Within PBEsol, hexagonal Ta4AuC2As [P-6m2] (ε_biax = +1.6% in the (0001) plane) is found to have a density of states within about 0.2 eV of the Fermi level of 0.322 states/eV per atom, an energy relative to the unstrained cell of 7.367 meV/atom and a mean in-plane stress, positive in tension of 5.425 GPa.

Within vdW-DF-C09, orthorhombic intermetallic SrPdNiGa5 [Imm2] (+6.75% shear deformation between [100] and [001]) is found to have a density of states within about 0.2 eV of the Fermi level of 0.307 states/eV per atom.

Within r2SCAN-L, tetragonal intermetallic TaZrCo4Mo2 [P-4m2] is found to have a density of states within about 0.2 eV of the Fermi level of 0.999 states/eV per atom.

Within HLE17, Mo2O3 [R-3c] is found to have a density of states within about 0.2 eV of the Fermi level of 0.159 states/eV per atom.

cubic MgSiCo2 [Fm-3m] was studied in WC, where its density of states within about 0.2 eV of the Fermi level equals 0.559 states/eV per atom and its mean Fermi velocity equals 2.749 10⁵ m/s.

hexagonal intermetallic Y3Ir2AgIn3 [P-62m] (under 8 GPa pressure) was studied in revTPSS, where its density of states within about 0.2 eV of the Fermi level equals 0.602 states/eV per atom.

Within MS-PBEl, cubic CaAs (calcium arsenide) [Fm-3m] is found to have a density of states within about 0.2 eV of the Fermi level of 1.666 states/eV per atom, a mean Fermi velocity of 2.689 10⁵ m/s and an energy relative to the P-62m structure of 402.2 meV/atom.

Within r²SCAN, rock-salt YSe [Fm-3m] (+0.8% uniaxial strain along [001]) is found to have a density of states within about 0.2 eV of the Fermi level of 0.495 states/eV per atom, a mean Fermi velocity of 8.473 10⁵ m/s, an energy relative to the unstrained cell of 0.889 meV/atom and a uniaxial stress, positive in tension of 1.484 GPa.

Within r²SCAN, hexagonal Ta4SnC2Se [P-6m2] (+3% uniaxial deformation along [1-100], cell otherwise fixed) is found to have a density of states within about 0.2 eV of the Fermi level of 0.339 states/eV per atom and a uniaxial stress, positive in tension of 6.643 GPa.

trigonal CsNaCd2Sb2 (cesium sodium cadmium antimonide) [P-3m1] (-3% strain applied along the [1-100] axis) was studied in PBEsol, where its density of states within about 0.2 eV of the Fermi level equals 0.048 states/eV per atom, its energy relative to the unstrained cell equals 4.780 meV/atom and its uniaxial stress, positive in tension equals -1.597 GPa.

Within optB88-vdW, orthorhombic TiTe3Se [Ama2] (same cell size and shape as HfTe3Se) is found to have a density of states within about 0.2 eV of the Fermi level of 0.293 states/eV per atom.

Within PBEsol, Cu3AsSe4 [P-43m] is found to have a density of states within about 0.2 eV of the Fermi level of 0.416 states/eV per atom, a shear modulus (Hill average) of 20.34 GPa, a Young's modulus (Hill average) of 55.82 GPa, an elastic constant C11 of 91.01 GPa, an elastic constant C12 of 63.42 GPa and an elastic constant C44 of 26.39 GPa. Experiment gives Cu3AsSe4 (I-42m) a shear modulus of 25.2 GPa (298 K, ultrasound) and a Young's modulus of 70 GPa (298 K).